With r²SCAN, we obtain for Ag3RbTe2(110) surface in C2/m (4.3 Å thick film) a specific surface energy of 0.32 J m⁻².

With HSE06, we obtain for Al3NiY(001) surface in Pnma (10.6 Å thick film) (remark: doubtful: it includes the strain energy of another functional's geometry) a specific surface energy of 1.78 J m⁻².

With HSE12s, we obtain for the (001) surface of Ti3MoC3 in Cmcm (10.7 Å film) (remark: doubtful: it includes the strain energy of another functional's geometry) a specific surface energy of 1.92 J m⁻².

Calculations on the (010) surface of Cd4ZnS3Se2 in Cm (4.1 Å film) with GGA-PBEsol yield a specific surface energy of 0.32 J m⁻².

With r²SCAN, we obtain for Fe2MnGe(110) surface in F-43m (4.0 Å thick film) a specific surface energy of 1.55 J m⁻².

Calculations on the (101) surface of Zr4TiZn5 in P4/mmm (12.7 Å film) with GGA-PBEsol yield a specific surface energy of 2.08 J m⁻².

Calculations on Al3PAs2(100) surface in I-4m2 (7.9 Å thick film) with r²SCAN (remark: doubtful: it includes the strain energy of another functional's geometry) yield a specific surface energy of 0.91 J m⁻².

Calculations on SnZrSr2O6(010) surface in P2_1/c (11.5 Å thick film) with SevenNet-l3i5+D3(BJ) (machine-learned potential) yield a specific surface energy of 1.48 J m⁻².

With rev-vdW-DF2, we obtain for AlWNbTi(110) surface in P4mm (9.2 Å thick film) (remark: doubtful: it includes the strain energy of another functional's geometry) a specific surface energy of 2.48 J m⁻².

With GGA-PBEsol, we obtain for InNi2Y(11-20) surface in R-3m (6.6 Å thick film) a specific surface energy of 1.51 J m⁻².

Calculations on MoTi2HfN4(11-20) surface in P-3m1 (7.3 Å thick film) with optB88-vdW (remark: doubtful: it includes the strain energy of another functional's geometry) yield a specific surface energy of 2.49 J m⁻².

With HISS, we obtain for Al2BaTe4(101) surface in P4/nbm (5.2 Å thick film) (remark: doubtful: it includes the strain energy of another functional's geometry) a specific surface energy of 0.23 J m⁻².

With EAM (force field), we obtain for AuPd2Pt(11-20) surface in C2/m (8.3 Å thick film) a specific surface energy of 1.78 J m⁻².

Calculations on IrRu4(10-11) surface in R-3m (4.6 Å thick film) with r²SCAN yield a specific surface energy of 2.99 J m⁻².

With rev-vdW-DF2, we obtain for W3TaSi8(001) surface in C2/m (11.9 Å thick film) (remark: doubtful: it includes the strain energy of another functional's geometry) a specific surface energy of 2.57 J m⁻².

Calculations on CaBaSb(100) surface in P4/nmm (4.9 Å thick film) with vdW-DF3-opt1 yield a specific surface energy of 0.49 J m⁻².

Calculations on the (001) surface of MnSi2 in I4/mmm (3.7 Å film) with HISS (remark: doubtful: it includes the strain energy of another functional's geometry) yield a specific surface energy of 1.07 J m⁻².

Calculations on MoTa4(10-11) surface in R-3m (11.5 Å thick film) with LDA (remark: doubtful: it includes the strain energy of another functional's geometry) yield a specific surface energy of 3.17 J m⁻².

Calculations on Ag4Au4Pt(001) surface in I4/mmm (4.1 Å thick film) with HSE06 (remark: doubtful: it includes the strain energy of another functional's geometry) yield a specific surface energy of 1.00 J m⁻².

With optB88-vdW, we obtain for HfY5N6(010) surface in C2/m (10.1 Å thick film) (remark: doubtful: it includes the strain energy of another functional's geometry) a specific surface energy of 2.27 J m⁻².

With PET-OMat-S (machine-learned potential), we obtain for ordered Mg0.5Zn0.5Te(100) surface in Pnma (11.2 Å thick film) a specific surface energy of 0.24 J m⁻².

With r²SCAN, we obtain for the (110) surface of CsRb4Br5 in I4/mmm (3.5 Å film) a specific surface energy of 0.12 J m⁻².

Calculations on AlRhHf(100) surface in Pnma (12.6 Å thick film) with GGA-PBEsol yield a specific surface energy of 2.08 J m⁻².

Calculations on GaLiK2As2(110) surface in Cmce (9.6 Å thick film) with GGA-PBEsol yield a specific surface energy of 0.45 J m⁻².

Calculations on the (100) surface of Cs2TlCl5 in I4mm (15.4 Å film) with SOGGA (remark: doubtful: it includes the strain energy of another functional's geometry) yield a specific surface energy of 0.09 J m⁻².

Calculations on the (010) surface of Zr5In in Cmmm (20.4 Å film) with vdW-DF3-opt2 (remark: doubtful: it includes the strain energy of another functional's geometry) yield a specific surface energy of 1.88 J m⁻².

Calculations on AlPt4Sc2Ge(010) surface in Amm2 (7.0 Å thick film) with optB88-vdW (remark: doubtful: it includes the strain energy of another functional's geometry) yield a specific surface energy of 1.80 J m⁻².

With HSE06, we obtain for PdYMg(10-10) surface in P-62m (19.2 Å thick film) (remark: doubtful: it includes the strain energy of another functional's geometry) a specific surface energy of 1.17 J m⁻².

With EAM (force field), we obtain for the (110) surface of Fe2CoAl in F-43m (4.0 Å film) a specific surface energy of 1.57 J m⁻².

With r²SCAN, we obtain for Hf3Se4(010) surface in C2/m (8.9 Å thick film) a specific surface energy of 0.83 J m⁻².

Calculations on BiSnNi(11-20) surface in R-3m (8.5 Å thick film) with HSE12s (remark: doubtful: it includes the strain energy of another functional's geometry) yield a specific surface energy of 0.71 J m⁻².

With GGA-PBEsol, we obtain for Zn4CdS4Se(100) surface in I-4m2 (5.8 Å thick film) a specific surface energy of 0.51 J m⁻².